LC-ωPBE-D3(BJ)/SMD//B3LYP-D4 run on Hf–O bond cleavage in Hf(OH)F2-OHf(OH)3 (a cluster model of HfO2) by H2O2 in aqueous solution with the reagent's O–O bond left intact, pathway other than the lowest located, new ligand first coordinates at the metal center, 3 additional waters treated explicitly, 1 molar etchant (remark: this method missed its lab check; the metal has fewer neighbors than in many solids, so may react far more easily than its film; the metal may hold too few waters; ωB97M-V's barriers on metals are below measured ones; forms with a further bridge, which can be much lower, were left out) finished: Gibbs energy barrier at 25 °C (largest rise from the reactants or any minimum reached first) = 68.2 kJ/mol
ωB97M-V/SMD//B3LYP-D4 run on Si-Si bond cleavage in Si(SiH3)F2-SiH3 (a cluster model of silicon) by HF2⁻ in aqueous solution, 1 additional explicit water molecule(s), 1 M etchant, competing associative route other than the lowest path found (remark: this method missed its lab check; rough, as a constrained structure stands in for a saddle; with so few waters the barrier may be far off) finished: Gibbs energy barrier at 25 °C (largest rise from the reactants or any minimum reached first) = 61.5 kJ/mol
LC-ωPBE-D3(BJ)/SMD//B3LYP-D4 run on the aqueous cleavage of the Si-O bond of Si(CH3)2(OH)-OSi(OH)3 (a cluster model of a low-k organosilicate) by H3PO4 with H3O⁺, 3 further explicit waters, etchant at 1 mol/L, its parts already together, associative path (remark: this method missed its lab check) finished: Gibbs energy barrier at 25 °C (largest rise from the reactants or any minimum reached first) = 94.3 kJ/mol, log10 of the Eyring rate per bond in s⁻¹ (25 °C, 1 mol/L of preassociated etchant) = -3.7
LC-ωPBE-D3(BJ)/SMD//B3LYP-D4 run on B-O bond-breaking step in the acid hydrolysis of borosilicate glass by aqueous H3O⁺ (cluster model B(OH)2-OSi(OH)3), 1 M etchant, 4 more waters treated explicitly, associative channel, distinct from the lowest-lying path found (remark: this method missed its lab check; probably too high, as the hydronium must stay beside the bond) finished: Gibbs energy barrier at 25 °C (largest rise from the reactants or any minimum reached first) = 65.1 kJ/mol
ωB97M-V/C-PCM//B3LYP-D4 run on hydrolytic Si-O bond cleavage in Si(SiH3)3-OH, representing silicon, by water in water, 3 additional explicit water molecules, pure water, associative pathway, not the lowest one found (remark: this method missed its lab check) finished: Gibbs energy barrier at 25 °C (largest rise from the reactants or any minimum reached first) = 110.9 kJ/mol
ωB97M-V/SMD//B3LYP-D4 run on the aqueous oxidation of the Si-Ge bond of Si(GeH3)3-GeH3 (a cluster model of SiGe) by H2SO5, 3 further explicit waters, etchant at 1 mol/L, its parts already together, one-step oxidation (remark: this method missed its lab check; probably too high, as this functional overestimates saddles with a long O-O bond; ωB97M-V's barriers for Ge and SiGe are far above those from measured etch rates) finished: Gibbs energy barrier at 25 °C (largest rise from the reactants or any minimum reached first) = 140.2 kJ/mol, log10 of the Eyring rate per bond in s⁻¹ (25 °C, 1 mol/L of preassociated etchant) = -11.8
LC-ωPBE-D3(BJ)/SMD//B3LYP-D4 run on the aqueous cleavage of the Ge-Ge bond of GeH3-GeH3 (a cluster model of germanium) by acid hydrolysis with H3O⁺, 3 further explicit waters, etchant at 1 mol/L, direct path with no adduct (remark: this method missed its lab check; ωB97M-V's barriers for Ge and SiGe are far above those from measured etch rates) finished: Gibbs energy barrier at 25 °C (largest rise from the reactants or any minimum reached first) = 201.4 kJ/mol, log10 of the Eyring rate per bond in s⁻¹ (25 °C, 1 mol/L of etchant) = -22.5
r2SCAN-D4/SMD//B3LYP-D4 run on HF2⁻-mediated Sn–O bond scission in the SnO2 model cluster Sn(OH)3-OSn(OH)3 in water, microsolvated by 6 extra waters, 1 mol/L etchant, metal binds the entering ligand first (remark: this method missed its lab check; the metal has fewer neighbors than in many solids, so may react far more easily than its film; the metal may hold too few waters; ωB97M-V's barriers on metals are below measured ones; forms with a further bridge, which can be much lower, were left out) finished: Gibbs energy barrier at 25 °C (largest rise from the reactants or any minimum reached first) = 53.6 kJ/mol, log10 of the Eyring rate per bond in s⁻¹ (25 °C, 1 mol/L of etchant) = 3.4
r2SCAN-D4/SMD//B3LYP-D4 run on the aqueous cleavage of the B-O bond of B(OH)F-OSi(OH)3 (a cluster model of borosilicate glass) by water (helped by NH3), 3 further explicit waters, etchant at 1 mol/L, associative path (remark: this method missed its lab check) finished: Gibbs energy barrier at 25 °C (largest rise from the reactants or any minimum reached first) = 48.2 kJ/mol, log10 of the Eyring rate per bond in s⁻¹ (25 °C, 1 mol/L of etchant) = 4.4
LC-ωPBE-D3(BJ)/SMD//B3LYP-D4 run on HCl-mediated Sc–O bond scission in the Sc2O3 model cluster ScCl2(H2O)-OSc(OH)2(H2O) in water, 3 extra explicit H2O, [etchant] = 1 M (pre-associated), not the lowest path found, metal first coordinates the incoming group (remark: this method missed its lab check; the metal has fewer neighbors than in many solids, so may react far more easily than its film; the metal may hold too few waters; ωB97M-V's barriers on metals are below measured ones; forms with a further bridge, which can be much lower, were left out) finished: Gibbs energy barrier at 25 °C (largest rise from the reactants or any minimum reached first) = 56.5 kJ/mol
LC-ωPBE-D3(BJ)/SMD//B3LYP-D4 run on H3PO4 attack on SiF3-CH2SiH3 (a cluster representing SiC or SiCO) in water leading to Si–C cleavage, 1 M etchant, 3 more waters treated explicitly, associative channel, distinct from the lowest-lying path found (remark: this method missed its lab check) finished: Gibbs energy barrier at 25 °C (largest rise from the reactants or any minimum reached first) = 152.5 kJ/mol
r2SCAN-D4/SMD//B3LYP-D4 run on aqueous oxidation of the Si-Si bond of Si(OH)-Si at a corner of a ten-atom cage cut from silicon and capped with H, as on a (111) face (a cluster model of silicon) by peracetic acid with HF, +3 explicit H2O, [etchant] = 1 mol/L, preassociated, alternative to the lowest path, single-step oxidation (remark: this method missed its lab check) finished: Gibbs energy barrier at 25 °C (largest rise from the reactants or any minimum reached first) = 58.2 kJ/mol